Relaxed structures from a DFT study of Be on Ga's site next to Ge on Ga's site in Ga2O3 (C2/m)

They can include metastable forms and reference structures, such as a clean host or a free molecule. Learned potentials proposed many of the starting structures, and made any amorphous part.

A periodic cell (BeGa66GeO102, charge +1, net moment 1 μB), relaxed in HSE06:
170
Lattice="-3.3664 -4.563 -11.2802 -1.3865 -12.168 5.6401 -10.8923 6.084 -5.6401" pbc="T T T"
Ga -13.576 1.528 -15.259
O -13.099 -4.561 -13.461
O -13.096 -1.502 -13.488
O -13.103 1.534 -13.487
Ga -10.192 -3.014 -12.951
Ga -10.232 0.048 -12.941
O -9.227 -4.547 -12.639
O -9.236 -1.471 -12.65
Ga -13.452 -6.076 -12.304
Ga -13.437 -3.019 -12.339
Ga -13.445 0.014 -12.328
O -5.421 -4.557 -11.651
O -11.548 -3.031 -11.653
O -11.535 -6.079 -11.595
O -11.553 0.024 -11.633
O -13.574 -7.578 -10.853
O -7.468 -6.087 -10.917
O -13.582 -4.596 -10.875
O -7.483 -3.037 -10.916
O -13.593 -1.52 -10.914
Ga -11.704 -10.679 -10.257
Ga -11.686 -7.626 -10.289
Ga -11.693 -4.504 -10.278
Ga -5.574 -6.084 -10.239
Ga -5.595 -3.04 -10.235
Ga -11.715 -1.521 -10.211
Ga -11.711 1.494 -10.201
O -9.819 -7.594 -9.879
O -3.659 -6.078 -9.916
O -9.814 -4.587 -9.892
O -9.802 -1.531 -9.915
O -9.797 1.511 -9.93
Ga -8.807 -9.122 -9.629
Ga -8.792 -6.088 -9.605
Ga -8.821 -3.054 -9.614
Ga -8.815 -0.012 -9.614
O -12.04 -12.159 -9.078
O -5.903 -7.606 -9.077
O -5.922 -4.563 -9.08
O -12.031 -3.058 -9.071
O -5.928 -1.514 -9.078
O -12.051 -0.015 -9.054
O -12.009 3.052 -9.113
O -12.027 -9.1 -9.009
O -11.963 -6.087 -8.899
O -8.409 -12.13 -7.841
O -8.408 -9.1 -7.84
O -8.331 -6.103 -7.838
O -8.403 -3.085 -7.832
O -8.373 -0.027 -7.839
Ga -5.462 -13.69 -7.303
Ga -5.442 -10.644 -7.298
Ge -11.586 -9.01 -7.307
Ga -5.449 -7.601 -7.299
Ga -5.478 -4.562 -7.299
Ga -11.576 -3.173 -7.289
Ga -5.455 -1.51 -7.301
Ga -11.582 -0.056 -7.276
Ga -11.587 3.026 -7.316
O -4.465 -12.172 -6.994
O -10.672 -10.514 -7.037
O -4.453 -9.123 -7.002
O -10.706 -7.518 -7.02
Be -11.558 -6.083 -7.037
O -4.465 -6.074 -7.009
O -10.676 -4.752 -7.001
O -4.477 -3.041 -7.021
O -10.622 -1.599 -7.001
O -10.611 1.494 -7.017
O -10.605 4.556 -7.012
Ga -8.705 -13.672 -6.693
Ga -8.675 -10.618 -6.677
Ga -8.703 -7.586 -6.673
Ga -8.758 -4.603 -6.678
Ga -2.574 -3.031 -6.701
Ga -8.71 -1.552 -6.677
Ga -8.693 1.498 -6.682
O -12.882 -9.097 -6.095
O -6.818 -13.676 -6.012
O -6.799 -10.632 -6.011
O -6.796 -7.611 -6.004
O -12.852 -6.093 -6.033
O -6.815 -4.571 -5.998
O -6.808 -1.532 -6.007
O -6.795 1.509 -6.01
O -8.871 -12.138 -5.288
O -8.868 -9.117 -5.287
O -8.853 -6.106 -5.272
O -2.686 -4.534 -5.276
O -8.865 -3.062 -5.267
O -2.678 -1.535 -5.291
O -8.854 -0.008 -5.27
O -8.846 3.045 -5.276
Ga -6.976 -12.161 -4.596
Ga -6.955 -9.117 -4.595
Ga -13.069 -7.556 -4.611
Ga -6.949 -6.081 -4.601
Ga -6.962 -3.051 -4.603
Ga -6.956 -0.01 -4.598
Ga -6.953 3.03 -4.601
O -5.063 -15.207 -4.275
O -5.062 -12.161 -4.28
O -5.041 -9.118 -4.275
O -11.167 -7.609 -4.267
O -5.033 -6.078 -4.272
O -5.04 -3.038 -4.276
O -5.037 -0.005 -4.279
O -11.177 1.523 -4.259
O -11.168 -4.555 -4.233
O -11.18 -1.516 -4.239
Ga -4.094 -13.685 -3.981
Ga -4.077 -10.642 -3.978
Ga -10.198 -9.138 -3.97
Ga -4.051 -7.6 -3.976
Ga -10.191 -6.083 -3.971
Ga -4.05 -4.555 -3.983
Ga -4.041 -1.521 -3.997
Ga -10.188 0.004 -3.964
Ga -10.196 3.05 -3.984
Ga -10.187 -3.032 -3.949
O -7.299 -10.64 -3.438
O -7.293 -7.602 -3.437
O -7.299 -4.567 -3.43
O -7.3 -1.527 -3.43
O -7.292 1.52 -3.44
O -3.584 -13.688 -2.223
O -3.573 -10.65 -2.22
O -9.744 -9.146 -2.2
O -3.596 -7.606 -2.202
O -9.736 -6.091 -2.19
O -3.6 -4.561 -2.205
O -9.729 -3.039 -2.163
O -3.606 -1.517 -2.212
O -3.625 1.537 -2.209
Ga -6.824 -10.659 -1.661
Ga -6.827 -7.614 -1.665
Ga -6.829 -4.567 -1.662
Ga -6.833 -1.512 -1.658
O -5.823 -12.174 -1.381
O -5.839 -9.134 -1.375
O -5.85 -6.088 -1.361
O -11.992 -4.559 -1.347
O -5.861 -3.04 -1.348
Ga -3.868 -12.165 -1.058
Ga -10.079 -7.624 -1.051
Ga -3.932 -3.038 -1.051
Ga -3.939 0.007 -1.056
Ga -3.922 -9.132 -1.047
Ga -3.929 -6.087 -1.046
Ga -10.086 -4.577 -1.043
O -2.037 -9.14 -0.359
O -8.182 -7.61 -0.369
O -2.043 -6.091 -0.351
O -2.041 -3.044 -0.375
O -8.178 -4.567 -0.336
O -4.08 -10.664 0.351
O -4.096 -7.606 0.367
O -10.226 -6.06 0.385
O -4.099 -4.558 0.366
Ga -2.178 -10.651 1.019
Ga -2.199 -4.564 1.046
Ga -2.202 -7.609 1.053
O -6.427 -9.128 1.361
O -6.442 -6.073 1.373
Ga -5.431 -10.65 1.643
Ga -5.448 -7.601 1.65
O -2.535 -12.155 2.204
O -2.545 -9.13 2.204
O -2.548 -6.081 2.213
Ga -2.085 -12.17 3.982

A periodic cell (BeGa66GeO102), relaxed in HSE06:
170
Lattice="-3.3664 -4.563 -11.2802 -1.3865 -12.168 5.6401 -10.8923 6.084 -5.6401" pbc="T T T"
Ga -13.582 1.523 -15.259
O -13.091 -4.564 -13.467
O -13.101 -1.511 -13.483
O -13.118 1.524 -13.485
Ga -10.209 -3.018 -12.927
Ga -10.229 0.042 -12.943
O -9.222 -4.548 -12.653
O -9.232 -1.475 -12.65
Ga -13.43 -6.079 -12.298
Ga -13.418 -3.039 -12.312
Ga -13.45 0.003 -12.324
O -5.417 -4.56 -11.659
O -11.548 -6.082 -11.6
O -11.551 -3.017 -11.634
O -11.551 0.027 -11.639
O -13.588 -7.604 -10.874
O -7.47 -6.09 -10.919
O -13.589 -4.574 -10.889
O -7.471 -3.031 -10.921
O -13.6 -1.511 -10.909
Ga -11.703 -10.655 -10.263
Ga -5.58 -6.088 -10.244
Ga -5.587 -3.041 -10.241
Ga -11.707 -1.553 -10.222
Ga -11.71 1.487 -10.205
Ga -11.72 -7.534 -10.15
Ga -11.725 -4.615 -10.113
O -9.8 -7.615 -9.909
O -3.664 -6.085 -9.916
O -9.793 -4.57 -9.918
O -9.792 -1.529 -9.909
O -9.792 1.51 -9.929
Ga -8.802 -9.125 -9.632
Ga -8.818 -6.091 -9.609
Ga -8.812 -3.054 -9.616
Ga -8.809 -0.011 -9.612
O -12.035 -12.151 -9.081
O -5.9 -7.614 -9.081
O -5.921 -4.566 -9.085
O -12.042 -3.054 -9.05
O -5.922 -1.515 -9.079
O -12.041 -0.027 -9.063
O -12.003 3.05 -9.125
O -12.039 -9.113 -8.993
O -11.99 -6.094 -8.92
O -8.402 -12.135 -7.84
O -8.393 -9.109 -7.842
O -8.33 -6.104 -7.845
O -8.385 -3.077 -7.833
O -8.366 -0.02 -7.837
Ga -5.43 -10.649 -7.299
Ge -11.576 -9.019 -7.299
Ga -5.45 -7.611 -7.3
Be -11.568 -6.069 -7.313
Ga -5.492 -4.57 -7.301
Ga -11.565 -3.163 -7.276
Ga -5.45 -1.51 -7.299
Ga -11.579 -0.054 -7.284
Ga -11.59 3.027 -7.328
O -4.454 -12.176 -7
O -10.663 -10.525 -7.031
O -4.446 -9.126 -7.006
O -10.69 -7.536 -7.04
O -4.474 -6.079 -7.01
O -10.666 -4.733 -7.017
O -4.492 -3.052 -7.016
O -10.611 -1.588 -6.996
O -10.61 1.497 -7.023
O -10.608 4.555 -7.016
Ga -8.7 -13.677 -6.693
Ga -8.668 -10.621 -6.677
Ga -8.715 -7.587 -6.683
Ga -8.772 -4.603 -6.688
Ga -2.588 -3.04 -6.699
Ga -8.699 -1.549 -6.677
Ga -8.692 1.504 -6.677
O -12.881 -9.106 -6.096
O -12.864 -6.092 -6.075
O -6.809 -13.674 -6.017
O -6.791 -10.637 -6.012
O -6.8 -7.615 -6.007
O -6.822 -4.573 -5.996
O -6.804 -1.527 -6.004
O -6.793 1.513 -6.006
O -8.864 -12.14 -5.286
O -8.865 -9.123 -5.285
O -8.853 -6.107 -5.274
O -2.692 -4.54 -5.275
O -8.863 -3.056 -5.266
O -2.681 -1.548 -5.293
O -8.85 -0.003 -5.268
O -8.848 3.043 -5.272
Ga -13.061 -7.552 -4.651
Ga -6.966 -12.162 -4.597
Ga -6.954 -9.115 -4.598
Ga -6.959 -6.077 -4.599
Ga -6.966 -3.05 -4.594
Ga -6.953 -0.006 -4.587
Ga -6.954 3.035 -4.596
O -5.063 -15.211 -4.278
O -5.056 -12.161 -4.281
O -5.044 -9.116 -4.277
O -11.166 -7.613 -4.274
O -5.04 -6.077 -4.273
O -5.042 -3.037 -4.277
O -5.032 -0.004 -4.279
O -11.176 1.519 -4.267
O -11.169 -4.551 -4.244
O -11.178 -1.516 -4.245
Ga -4.082 -13.687 -3.988
Ga -4.067 -10.642 -3.985
Ga -10.197 -9.137 -3.969
Ga -4.056 -7.599 -3.977
Ga -10.2 -6.082 -3.982
Ga -4.057 -4.555 -3.983
Ga -10.187 -3.034 -3.95
Ga -4.037 -1.522 -3.999
Ga -10.186 0.001 -3.963
Ga -10.198 3.045 -3.978
O -7.295 -10.639 -3.437
O -7.296 -7.6 -3.438
O -7.3 -4.565 -3.421
O -7.297 -1.523 -3.425
O -7.287 1.525 -3.43
O -3.625 -13.712 -2.221
O -3.611 -10.629 -2.219
O -9.745 -9.141 -2.198
O -3.609 -7.6 -2.201
O -9.745 -6.086 -2.196
O -3.595 -4.559 -2.209
O -9.722 -3.039 -2.173
O -3.598 -1.518 -2.215
O -3.615 1.534 -2.21
Ga -6.819 -10.657 -1.658
Ga -6.834 -7.604 -1.665
Ga -6.852 -4.557 -1.64
Ga -6.847 -1.51 -1.64
O -5.822 -12.174 -1.377
O -5.851 -9.123 -1.369
O -5.856 -6.078 -1.36
O -11.988 -4.564 -1.355
O -5.857 -3.037 -1.365
Ga -3.846 -12.167 -1.083
Ga -3.937 -3.036 -1.052
Ga -3.941 0.004 -1.057
Ga -3.933 -9.127 -1.045
Ga -10.082 -7.613 -1.049
Ga -3.934 -6.082 -1.046
Ga -10.071 -4.563 -1.026
O -2.04 -9.13 -0.361
O -8.186 -7.608 -0.369
O -2.041 -6.094 -0.357
O -2.041 -3.046 -0.381
O -8.186 -4.572 -0.318
O -4.083 -10.654 0.35
O -4.098 -7.603 0.368
O -10.234 -6.074 0.387
O -4.091 -4.567 0.361
Ga -2.172 -10.665 0.984
Ga -2.196 -4.57 1.04
Ga -2.202 -7.616 1.051
O -6.426 -9.129 1.366
O -6.438 -6.078 1.378
Ga -5.426 -10.65 1.643
Ga -5.448 -7.604 1.652
O -2.527 -12.161 2.186
O -2.539 -9.137 2.197
O -2.542 -6.086 2.211
Ga -2.084 -12.169 3.966
Ga -2.085 -9.131 3.969

A periodic cell (BeGa66GeO102, charge +1, net moment 1 μB), relaxed in DD-r2SCAN (26.5% exact exchange):
170
Lattice="-3.3153 -4.5262 -11.2031 -1.3831 -12.0698 5.6015 -10.7797 6.0349 -5.6015" pbc="T T T"
Ga -13.417 1.515 -15.155
O -12.943 -4.524 -13.37
O -12.94 -1.49 -13.396
O -12.946 1.521 -13.396
Ga -10.078 -2.99 -12.863
Ga -10.114 0.046 -12.852
O -9.116 -4.511 -12.554
O -9.123 -1.46 -12.566
Ga -13.287 -2.995 -12.254
Ga -13.301 -6.027 -12.22
Ga -13.294 0.014 -12.243
O -5.347 -4.52 -11.568
O -11.415 -3.006 -11.57
O -11.42 0.024 -11.551
O -11.403 -6.03 -11.512
O -13.429 -7.518 -10.782
O -7.381 -6.038 -10.847
O -13.436 -4.558 -10.804
O -7.395 -3.012 -10.846
O -13.448 -1.507 -10.843
Ga -11.576 -10.593 -10.185
Ga -11.557 -7.568 -10.221
Ga -5.505 -6.035 -10.17
Ga -11.565 -4.465 -10.209
Ga -5.526 -3.015 -10.167
Ga -11.587 -1.506 -10.142
Ga -11.583 1.485 -10.133
O -9.688 1.501 -9.86
O -9.71 -7.532 -9.806
O -3.61 -6.03 -9.845
O -9.706 -4.549 -9.819
O -9.693 -1.517 -9.844
Ga -8.7 -9.047 -9.563
Ga -8.685 -6.037 -9.538
Ga -8.715 -3.028 -9.547
Ga -8.71 -0.011 -9.548
O -11.916 -12.061 -9.014
O -5.84 -7.545 -9.015
O -5.858 -4.527 -9.018
O -11.908 -3.032 -9.009
O -5.864 -1.502 -9.016
O -11.928 -0.012 -8.993
O -11.887 3.029 -9.05
O -11.901 -9.028 -8.946
O -11.84 -6.041 -8.842
O -8.307 -12.033 -7.789
O -8.306 -9.026 -7.787
O -8.23 -6.052 -7.784
O -8.298 -3.057 -7.78
O -8.271 -0.025 -7.786
Ga -5.402 -13.579 -7.253
Ge -11.464 -8.939 -7.256
Ga -5.418 -4.525 -7.251
Ga -5.395 -1.498 -7.252
Ga -11.469 3.003 -7.266
Ga -5.383 -10.559 -7.249
Ga -5.39 -7.539 -7.25
Ga -11.456 -3.145 -7.24
Ga -11.463 -0.053 -7.228
O -10.555 -10.431 -6.99
O -4.396 -9.049 -6.957
O -10.584 -7.462 -6.971
Be -11.43 -6.031 -6.982
O -4.408 -6.025 -6.964
O -10.554 -4.706 -6.95
O -4.419 -3.017 -6.976
O -10.506 -1.583 -6.956
O -10.495 1.483 -6.972
O -10.489 4.52 -6.966
O -4.408 -12.074 -6.948
Ga -2.534 -3.006 -6.655
Ga -8.608 -13.563 -6.647
Ga -8.581 -10.533 -6.632
Ga -8.607 -7.524 -6.627
Ga -8.657 -4.562 -6.632
Ga -8.612 -1.537 -6.632
Ga -8.597 1.488 -6.636
O -6.741 -13.565 -5.968
O -6.722 -10.547 -5.966
O -12.746 -9.025 -6.049
O -6.718 -7.55 -5.959
O -12.717 -6.043 -5.987
O -6.737 -4.533 -5.954
O -6.729 -1.519 -5.963
O -6.717 1.497 -5.966
O -8.781 -12.039 -5.256
O -8.777 -9.043 -5.254
O -2.644 -1.522 -5.259
O -8.761 -6.056 -5.238
O -2.653 -4.497 -5.244
O -8.773 -3.035 -5.234
O -8.763 -0.008 -5.238
O -8.755 3.021 -5.243
Ga -6.904 -12.063 -4.566
Ga -6.884 -9.043 -4.565
Ga -12.939 -7.495 -4.578
Ga -6.877 -6.033 -4.569
Ga -6.889 -3.026 -4.572
Ga -6.882 -0.01 -4.568
Ga -6.88 3.005 -4.57
O -5.011 -15.086 -4.244
O -5.009 -12.062 -4.249
O -4.989 -9.043 -4.244
O -11.055 -7.547 -4.234
O -4.98 -6.028 -4.241
O -11.057 -4.518 -4.198
O -4.987 -3.013 -4.245
O -11.068 -1.504 -4.208
O -4.982 -0.004 -4.248
O -11.065 1.51 -4.227
Ga -4.045 -13.576 -3.955
Ga -4.028 -10.555 -3.952
Ga -4 -4.518 -3.957
Ga -3.989 -1.508 -3.971
Ga -10.087 3.024 -3.957
Ga -10.088 -9.063 -3.941
Ga -4.001 -7.538 -3.95
Ga -10.081 -6.033 -3.942
Ga -10.078 -3.008 -3.922
Ga -10.079 0.003 -3.937
O -7.232 -10.554 -3.414
O -7.226 -7.541 -3.412
O -7.232 -4.53 -3.406
O -7.232 -1.514 -3.406
O -7.224 1.508 -3.416
O -3.536 -13.578 -2.211
O -3.526 -10.564 -2.208
O -9.638 -9.07 -2.184
O -3.549 -7.545 -2.189
O -9.631 -6.041 -2.174
O -3.554 -4.523 -2.191
O -3.56 -1.505 -2.199
O -3.578 1.523 -2.195
O -9.623 -3.014 -2.149
Ga -6.763 -7.554 -1.654
Ga -6.766 -4.531 -1.652
Ga -6.76 -10.573 -1.65
Ga -6.771 -1.501 -1.647
O -5.761 -12.077 -1.375
O -5.777 -9.061 -1.369
O -5.789 -6.039 -1.354
O -11.874 -4.521 -1.34
O -5.801 -3.016 -1.341
Ga -3.827 -12.067 -1.052
Ga -3.879 -9.058 -1.041
Ga -9.978 -7.561 -1.041
Ga -3.888 -6.038 -1.039
Ga -9.986 -4.539 -1.034
Ga -3.892 -3.014 -1.044
Ga -3.898 0.006 -1.049
O -2.013 -9.064 -0.353
O -8.1 -7.548 -0.362
O -2.018 -3.018 -0.369
O -2.02 -6.041 -0.346
O -8.096 -4.531 -0.331
O -4.043 -10.577 0.344
O -4.059 -7.544 0.359
O -10.131 -6.012 0.381
O -4.062 -4.521 0.359
Ga -2.16 -10.564 1.012
Ga -2.183 -7.547 1.044
Ga -2.181 -4.528 1.038
O -6.368 -9.054 1.354
O -6.383 -6.024 1.367
Ga -5.375 -10.564 1.631
Ga -5.392 -7.54 1.638
O -2.523 -12.056 2.19
O -2.533 -9.056 2.189
O -2.535 -6.032 2.198
Ga -2.077 -12.07 3.955

A periodic cell (BeGa66GeO102), relaxed in DD-r2SCAN (26.5% exact exchange):
170
Lattice="-3.3153 -4.5262 -11.2031 -1.3831 -12.0698 5.6015 -10.7797 6.0349 -5.6015" pbc="T T T"
Ga -13.423 1.51 -15.155
O -12.937 -4.526 -13.376
O -12.946 -1.5 -13.391
O -12.961 1.511 -13.394
Ga -10.113 0.04 -12.854
Ga -10.095 -2.995 -12.839
O -9.111 -4.512 -12.57
O -9.12 -1.465 -12.565
Ga -13.28 -6.029 -12.215
Ga -13.269 -3.015 -12.227
Ga -13.3 0.002 -12.239
O -5.344 -4.523 -11.575
O -11.419 0.026 -11.555
O -11.416 -6.033 -11.518
O -11.419 -2.996 -11.55
O -7.384 -3.006 -10.85
O -13.443 -7.543 -10.804
O -7.383 -6.04 -10.848
O -13.445 -4.536 -10.819
O -13.455 -1.498 -10.838
Ga -11.576 -10.568 -10.19
Ga -5.511 -6.039 -10.174
Ga -5.519 -3.016 -10.172
Ga -11.581 -1.537 -10.152
Ga -11.592 -7.474 -10.083
Ga -11.583 1.478 -10.138
Ga -11.598 -4.574 -10.048
O -9.684 1.5 -9.858
O -9.691 -7.553 -9.838
O -3.615 -6.037 -9.845
O -9.685 -4.531 -9.848
O -9.685 -1.514 -9.839
Ga -8.695 -9.051 -9.566
Ga -8.707 -3.027 -9.55
Ga -8.714 -6.04 -9.543
Ga -8.704 -0.009 -9.546
O -11.882 3.028 -9.061
O -11.912 -12.053 -9.017
O -5.837 -7.552 -9.018
O -5.857 -4.529 -9.023
O -11.921 -3.027 -8.989
O -5.858 -1.502 -9.016
O -11.919 -0.023 -9.001
O -11.915 -9.041 -8.931
O -11.87 -6.044 -8.863
O -8.301 -12.038 -7.787
O -8.292 -9.035 -7.789
O -8.229 -6.053 -7.791
O -8.281 -3.05 -7.781
O -8.265 -0.018 -7.784
Ga -5.392 -7.549 -7.25
Be -11.451 -6.018 -7.26
Ga -5.432 -4.533 -7.252
Ga -5.39 -1.498 -7.25
Ga -11.473 3.005 -7.278
Ga -5.372 -10.563 -7.249
Ge -11.456 -8.947 -7.249
Ga -11.448 -3.135 -7.227
Ga -11.462 -0.051 -7.235
O -4.397 -12.077 -6.955
O -10.547 -10.442 -6.984
O -4.39 -9.052 -6.961
O -10.57 -7.479 -6.991
O -4.417 -6.03 -6.965
O -10.547 -4.689 -6.97
O -4.435 -3.028 -6.971
O -10.496 -1.573 -6.951
O -10.495 1.487 -6.977
O -10.493 4.519 -6.97
Ga -2.549 -3.016 -6.653
Ga -8.604 -13.568 -6.647
Ga -8.575 -10.536 -6.632
Ga -8.619 -7.524 -6.637
Ga -8.671 -4.563 -6.642
Ga -8.603 -1.534 -6.631
Ga -8.596 1.493 -6.63
O -6.732 -13.564 -5.972
O -6.715 -10.551 -5.967
O -12.746 -9.035 -6.05
O -6.723 -7.553 -5.962
O -12.73 -6.043 -6.03
O -6.745 -4.535 -5.952
O -6.726 -1.513 -5.96
O -6.715 1.501 -5.961
O -8.774 -12.041 -5.253
O -8.774 -9.049 -5.252
O -2.648 -1.535 -5.261
O -8.762 -6.057 -5.24
O -2.659 -4.503 -5.243
O -8.772 -3.03 -5.234
O -8.759 -0.002 -5.236
O -8.758 3.019 -5.239
Ga -6.894 -12.063 -4.566
Ga -6.884 -9.041 -4.567
Ga -12.931 -7.491 -4.617
Ga -6.888 -6.028 -4.567
Ga -6.893 -3.024 -4.563
Ga -6.88 -0.005 -4.556
Ga -6.881 3.011 -4.564
O -5.01 -15.088 -4.247
O -5.003 -12.063 -4.249
O -4.992 -9.042 -4.246
O -11.055 -7.551 -4.241
O -4.988 -6.027 -4.242
O -11.059 -4.513 -4.212
O -4.989 -3.012 -4.246
O -11.068 -1.504 -4.214
O -4.979 -0.004 -4.247
O -11.065 1.507 -4.235
Ga -4.033 -13.576 -3.961
Ga -4.018 -10.555 -3.958
Ga -10.092 -6.031 -3.955
Ga -4.007 -4.518 -3.957
Ga -3.986 -1.509 -3.972
Ga -10.087 -9.062 -3.94
Ga -4.006 -7.537 -3.95
Ga -10.079 -3.008 -3.924
Ga -10.078 0.002 -3.936
Ga -10.089 3.02 -3.95
O -7.228 -10.553 -3.413
O -7.229 -7.539 -3.413
O -7.233 -4.527 -3.397
O -7.23 -1.51 -3.401
O -7.22 1.513 -3.406
O -3.579 -13.603 -2.208
O -3.566 -10.541 -2.205
O -9.64 -9.066 -2.182
O -3.563 -7.537 -2.187
O -9.641 -6.035 -2.181
O -3.55 -4.522 -2.195
O -9.618 -3.014 -2.16
O -3.552 -1.506 -2.201
O -3.568 1.521 -2.196
Ga -6.772 -7.542 -1.653
Ga -6.756 -10.571 -1.647
Ga -6.789 -4.519 -1.629
Ga -6.785 -1.498 -1.63
O -5.761 -12.075 -1.37
O -5.791 -9.049 -1.362
O -5.796 -6.028 -1.353
O -5.797 -3.012 -1.358
O -11.87 -4.526 -1.348
Ga -3.808 -12.068 -1.077
Ga -3.891 -9.052 -1.039
Ga -9.982 -7.549 -1.04
Ga -3.893 -6.032 -1.04
Ga -9.972 -4.524 -1.018
Ga -3.897 -3.011 -1.045
Ga -3.9 0.003 -1.049
O -2.017 -9.054 -0.356
O -8.105 -7.545 -0.362
O -2.018 -6.043 -0.352
O -2.018 -3.021 -0.375
O -8.106 -4.532 -0.312
O -4.046 -10.568 0.343
O -4.062 -7.541 0.361
O -10.14 -6.025 0.381
O -4.055 -4.529 0.354
Ga -2.155 -10.577 0.978
Ga -2.184 -7.553 1.042
Ga -2.178 -4.533 1.032
O -6.369 -9.056 1.359
O -6.38 -6.028 1.373
Ga -5.371 -10.564 1.632
Ga -5.394 -7.542 1.641
O -2.514 -12.061 2.172
O -2.528 -9.063 2.182
O -2.53 -6.036 2.196
Ga -2.076 -12.069 3.939
Ga -2.077 -9.056 3.942

A periodic cell (BeGa66GeO102, charge +1, net moment 1 μB), relaxed in r2SCAN:
170
Lattice="-3.3555 -4.5596 -11.2827 -1.3864 -12.1589 5.6413 -10.8701 6.0794 -5.6413" pbc="T T T"
Ga -13.539 1.526 -15.259
O -13.049 -4.558 -13.463
O -13.046 -1.504 -13.488
O -13.056 1.531 -13.49
Ga -10.178 -3.016 -12.95
Ga -10.211 0.041 -12.947
O -9.21 -1.475 -12.657
O -9.201 -4.546 -12.65
Ga -13.415 -6.071 -12.304
Ga -13.401 -3.021 -12.334
Ga -13.413 0.012 -12.33
O -11.508 -6.073 -11.586
O -5.399 -4.553 -11.649
O -11.518 -3.032 -11.64
O -11.522 0.022 -11.63
O -13.546 -7.569 -10.856
O -7.45 -6.082 -10.928
O -13.558 -4.588 -10.882
O -7.464 -3.034 -10.927
O -13.567 -1.517 -10.92
Ga -11.676 -10.664 -10.259
Ga -11.662 -7.595 -10.252
Ga -5.559 -6.08 -10.242
Ga -11.675 -4.521 -10.244
Ga -5.579 -3.038 -10.239
Ga -11.687 -1.522 -10.217
Ga -11.685 1.495 -10.203
O -9.788 -7.59 -9.881
O -3.649 -6.075 -9.912
O -9.786 -4.578 -9.897
O -9.779 -1.527 -9.91
O -9.774 1.512 -9.927
Ga -8.776 -9.116 -9.629
Ga -8.766 -6.08 -9.608
Ga -8.791 -3.048 -9.615
Ga -8.788 -0.009 -9.613
O -12.029 -12.147 -9.081
O -5.905 -7.601 -9.079
O -5.923 -4.56 -9.083
O -12.025 -3.051 -9.069
O -5.931 -1.514 -9.08
O -12.039 -0.014 -9.058
O -11.998 3.053 -9.116
O -12.016 -9.095 -9.008
O -11.949 -6.069 -8.883
O -8.369 -12.125 -7.844
O -8.369 -9.095 -7.842
O -8.3 -6.096 -7.841
O -8.367 -3.081 -7.834
O -8.335 -0.024 -7.84
Ga -5.431 -10.637 -7.301
Ge -11.561 -9.013 -7.305
Ga -5.44 -7.597 -7.303
Ga -5.467 -4.56 -7.305
Ga -11.558 -3.16 -7.294
Ga -5.446 -1.508 -7.305
Ga -11.56 -0.051 -7.282
Ga -11.566 3.026 -7.321
Be -11.565 -6.087 -7.111
O -4.449 -12.163 -6.999
O -10.641 -10.517 -7.04
O -4.437 -9.116 -7.007
O -10.68 -7.517 -7.028
O -4.451 -6.07 -7.016
O -10.658 -4.752 -7.024
O -4.463 -3.039 -7.028
O -10.595 -1.594 -7.005
O -10.585 1.496 -7.024
O -10.578 4.555 -7.018
Ga -8.683 -13.665 -6.696
Ga -8.653 -10.613 -6.68
Ga -8.686 -7.582 -6.678
Ga -8.727 -4.597 -6.682
Ga -2.564 -3.032 -6.701
Ga -8.687 -1.547 -6.679
Ga -8.672 1.501 -6.682
O -12.854 -9.097 -6.084
O -6.797 -13.666 -6.008
O -6.78 -10.625 -6.006
O -6.779 -7.604 -6
O -12.829 -6.09 -6.042
O -6.794 -4.567 -5.995
O -6.788 -1.531 -6.001
O -6.776 1.508 -6.004
O -8.855 -12.13 -5.295
O -8.852 -9.109 -5.294
O -8.837 -6.097 -5.282
O -2.682 -4.532 -5.283
O -8.85 -3.062 -5.276
O -2.674 -1.535 -5.299
O -8.837 -0.008 -5.276
O -8.83 3.043 -5.282
Ga -6.964 -12.152 -4.597
Ga -6.944 -9.109 -4.597
Ga -13.042 -7.55 -4.618
Ga -6.936 -6.077 -4.6
Ga -6.947 -3.048 -4.6
Ga -6.942 -0.009 -4.595
Ga -6.94 3.029 -4.6
O -5.053 -15.197 -4.273
O -5.055 -12.151 -4.275
O -5.035 -9.109 -4.27
O -11.144 -7.603 -4.266
O -5.024 -6.073 -4.268
O -11.142 -4.549 -4.256
O -5.031 -3.036 -4.273
O -5.027 -0.006 -4.277
O -11.155 1.521 -4.254
O -11.158 -1.514 -4.235
Ga -4.082 -13.674 -3.981
Ga -4.066 -10.633 -3.978
Ga -10.17 -9.13 -3.966
Ga -4.037 -7.594 -3.974
Ga -10.165 -6.078 -3.971
Ga -4.036 -4.552 -3.981
Ga -4.026 -1.521 -3.996
Ga -10.161 0.004 -3.96
Ga -10.168 3.046 -3.979
Ga -10.16 -3.028 -3.946
O -7.303 -10.631 -3.438
O -7.298 -7.595 -3.438
O -7.301 -4.563 -3.429
O -7.304 -1.526 -3.428
O -7.294 1.519 -3.438
O -3.56 -13.681 -2.226
O -3.552 -10.639 -2.222
O -9.705 -9.136 -2.199
O -3.572 -7.599 -2.202
O -9.701 -6.081 -2.193
O -3.572 -4.557 -2.206
O -9.691 -3.036 -2.164
O -3.577 -1.517 -2.215
O -3.596 1.534 -2.211
Ga -6.816 -10.651 -1.663
Ga -6.819 -7.606 -1.669
Ga -6.826 -4.561 -1.659
Ga -6.828 -1.512 -1.655
O -5.808 -12.165 -1.387
O -5.826 -9.126 -1.382
O -5.837 -6.081 -1.366
O -11.961 -4.553 -1.357
O -5.845 -3.037 -1.355
Ga -3.858 -12.157 -1.06
Ga -10.057 -7.614 -1.05
Ga -3.922 -3.035 -1.053
Ga -3.929 0.006 -1.059
Ga -3.915 -9.122 -1.047
Ga -3.92 -6.081 -1.047
Ga -10.057 -4.569 -1.036
O -2.029 -9.131 -0.355
O -8.163 -7.602 -0.364
O -2.032 -3.041 -0.369
O -2.034 -6.087 -0.346
O -8.16 -4.557 -0.322
O -4.077 -10.653 0.344
O -4.09 -7.601 0.361
O -10.209 -6.056 0.38
O -4.09 -4.556 0.358
Ga -2.177 -10.645 1.012
Ga -2.194 -4.561 1.046
Ga -2.198 -7.602 1.055
O -6.417 -9.121 1.366
O -6.429 -6.069 1.38
Ga -5.417 -10.643 1.646
Ga -5.433 -7.597 1.652
O -2.54 -12.144 2.2
O -2.552 -9.125 2.202
O -2.56 -6.076 2.214
Ga -2.084 -12.158 3.978
Ga -2.095 -9.119 3.975
